Calculated properties

Task: estimate the HSE06 result for W3Co3Al2 (R32).
Answer: density of electronic states g(E) within roughly 0.2 eV on either side of the Fermi level 0.609 states/eV per atom